Computed values

According to r²SCAN, the (10-14) surface of LuScAs2 (space group R-3m) has a surface energy of 0.8 J/m2.
According to r²SCAN, Cu1 Na3 Te2 (space group Ibam, No. 72) has a formation energy of -0.8 eV/atom.
According to r²SCAN, Ba1 P4 Rh2(100) surface (space group Fddd, No. 70) has a work function of 3.8 eV.
According to r²SCAN, Ni1 P4 (space group P2$_{1}$/c, No. 14) has a density of 4.02 g/cm³, an energy above competing phases of 42 meV/atom, a cohesive energy of 3.86 eV/atom and a states at Fermi level of 0.46 per eV per atom.
At the an optimally tuned hybrid level, layered alpha-LiAlO$_{2}$ shows a computed band gap of 10.2 eV.
At the HSE06 level, Cs2 Hg1 Te1 (space group Fm$\bar{3}$m, No. 225) shows a computed least direct gap of 2.69 eV.
According to r²SCAN, Ba2 Ca1 O6 Se1(110) surface (space group Fm$\bar{3}$m, No. 225) has a surface energy of 1.2 J/m2.
At the HSE06 with spin-orbit coupling level, Cu2 Mg1 Si1 Te4 (space group I$\bar{4}$2m, No. 121) shows an excess of the least direct gap over the band gap by HSE06 with spin-orbit coupling of 0.07 eV and a narrowing of HSE06's band gap by spin-orbit coupling of 0.22 eV.
According to r²SCAN+rVV10, Bi1 Ga4 Li7 O12(010) surface (space group Pmn2$_{1}$, No. 31) has a semilocal ionisation energy of 6.51 eV and a semilocal electron affinity of 4.46 eV.
At the r²SCAN+rVV10 level, a neutral vacancy on the Al sublattice in Al1 Ga1 Te2 (space group Cmc2$_{1}$, No. 36) (in the aluminum-rich limit) shows a formation energy of 2.1 eV.
According to r²SCAN+rVV10, Ag1 Rb2 Se4 V1(001) surface (space group Fddd, No. 70) has an ionization potential of 4.5 eV.
At the HSE06 level, Li2 O2 Pb1 (space group I4/mmm, No. 139) shows a computed least direct gap of 2.75 eV and a computed band gap with spin-orbit coupling of 2.52 eV.